Task: estimate the r2SCAN+SOC result for the (10-10) Sc3IrGa5 surface [P-62m] (22.8 Å thick).
Answer: electron work function 3.7 eV

Task: estimate the r2SCAN meta-GGA result for ZrTiTa2Si8 [C2].
Answer: electronic density of states near the Fermi level (within about 0.4 eV) 0.387 states/eV per atom

Q: What does r2SCAN meta-GGA give for the (1 0 0) CoPSe surface [P2_1/c] (5.5 Å thick)?
A: The surface energy per unit area is 0.6 J/m^2.

Q: What does HSE06 hybrid DFT give for the (1 1 0) La2YNi surface [Pnma] (8.6 Å thick)?
A: The calculated bandgap energy is 0.0 eV.

Task: estimate the HISS result for a neutral rhodium monovacancy in CaRh3Sn2 [P6mm] (36-atom simulation cell).
Answer: electronic density of states near the Fermi level (within about 0.4 eV) 0.327 states/eV per atom

Q: What does HSE06 hybrid DFT give for a neutral gold monovacancy (4-fold site) in Sr2Au3Zn4Sn [P-4m2] (30-atom simulation cell)?
A: The electronic density of states near the Fermi level (within about 0.4 eV) is 0.371 states/eV per atom.

Q: What does BEEF-vdW give for a (110) film of NbRh2Al (about 8 Å thick, with Cd for the outermost Al) (remark: doubtful)?
A: The electronic density of states near the Fermi level (within about 0.2 eV) is 0.720 states/eV per atom.

Task: estimate the HSE06 hybrid DFT result for the (10-10) SrPd2In surface [R-3m] (8.0 Å thick) (remark: doubtful).
Answer: electronic density of states near the Fermi level (within about 0.2 eV) 0.281 states/eV per atom